Simulation summary

Fe8Ga [I4/mmm]
functional: DFT-r2SCAN
net spin moment: 2.3 μ_B/atom

Gd3 Lu13 O24 [C2]
functional: DFT-r2SCAN
net spin moment: 0.2 μ_B/atom